rev-vdW-DF2 gives the loss of one H atom from adsorbed CH₃C(O)₂CHC(CH₃)O to the Mo(111) surface, leaving CH₃C(O)₂CHC(CH₂)O* and H* (remark: this method missed its lab check) a reaction barrier measured from the adsorbed reactant of 0.19 eV. optB88-vdW//rev-vdW-DF2 predicts that the loss of one I atom from adsorbed SiF₂I to the Ni/Si-terminated NiSi(111) surface, leaving SiF₂* and I* (remark: the same calculation in rev-vdW-DF2 missed its lab check) has a reaction barrier measured from the adsorbed reactant of 0.19 eV. RPBE//rev-vdW-DF2 gives the reaction Al(CH3CH(CH2)CH3)Cl2* → Al(CH3CH(CH2)CH3)Cl* + Cl* on Al-terminated Al3Ta(110) a reaction barrier measured from the adsorbed reactant of 0.38 eV and a transition-state energy relative to the gas-phase reactant of -0.59 eV. optB88-vdW//rev-vdW-DF2 gives the loss of one O atom from adsorbed CH₃O to the Ni(111) surface, leaving CH₃* and O* (remark: the same calculation in rev-vdW-DF2 missed its lab check) a reaction barrier measured from the adsorbed reactant of 1.31 eV. optB88-vdW//rev-vdW-DF2 predicts that the elementary step Ta(NH₃)F₅* → Ta(NH₂)(HF)F₄* on the N termination of ε-TaN(101̄1) (remark: the same calculation in rev-vdW-DF2 missed its lab check; the barrier may be far too high, as the path may not begin at the reactant's lowest pose; only an estimate, as no saddle converged) has a reaction barrier measured from the adsorbed reactant of 2.56 eV. RPBE//rev-vdW-DF2 gives the reaction Al(CH3)F2* → Al(CH3)F* + F* on Rh(211) a reaction barrier measured from the adsorbed reactant of 1.09 eV and a transition-state energy relative to the gas-phase reactant of 0.05 eV. rev-vdW-DF2 predicts that the reaction Ir(CH2CHCCH2)* → Ir* + CH2CHCCH2* on Ir(111) (remark: this method missed its lab check) has a reaction barrier measured from the adsorbed reactant of 0.49 eV. RPBE//rev-vdW-DF2 predicts that the reaction CN* → C* + N* on Ru(0001) precovered with 5.9 N per nm² (1.02 nm² cell) has a reaction barrier measured from the adsorbed reactant of 2.36 eV, a transition-state energy relative to the separately adsorbed products of 1.75 eV and a ΔETS relative to the clean surface (gas-phase reference for both) of 1.61 eV. rev-vdW-DF2 predicts that the reaction CH3NH* → CH3* + NH* on Si/Ti-terminated C54-TiSi2(131) (axes a < b < c) (remark: this method missed its lab check) has a reaction barrier measured from the adsorbed reactant of 1.22 eV. rev-vdW-DF2 predicts that the reaction SiH2I2* → SiH2I* + I* on Si-terminated ZrSi2(021) (axes c < a < b) (remark: this method missed its lab check) has a reaction barrier measured from the adsorbed reactant of 0.02 eV and a transition-state energy relative to the gas-phase reactant of -0.68 eV. optB88-vdW//rev-vdW-DF2 gives the loss of one F atom from adsorbed AlF₃ to the Al/Rh-terminated RhAl(110) surface, leaving AlF₂* and F* (remark: the same calculation in rev-vdW-DF2 missed its lab check) a reaction barrier measured from the adsorbed reactant of 0.67 eV and a transition-state energy relative to the gas-phase reactant of -1.43 eV. RPBE//rev-vdW-DF2 gives the elementary step CCHCHCHCHC* → CCHCHCHCC* + H* on the Si-terminated (210) surface of TiSi (cell with b < c < a) a reaction barrier measured from the adsorbed reactant of 1.41 eV.